Ga6PNAs4 [Pmm2] by DFT (PBEsol) (remark: doubtful: the result may have an error that comes from the set-up or the analysis) → mean distance from the Ga site to its first shell of neighbours 2.313 Å
Ga$_4$O$_3$ [No. 11] by PBE+D3(BJ) → mean distance from the Ga site to its first shell of neighbours 2.123 Å
Ga4AsN3 [Cm] by r2SCAN meta-GGA → mean distance from the Ga site to its first shell of neighbours 2.048 Å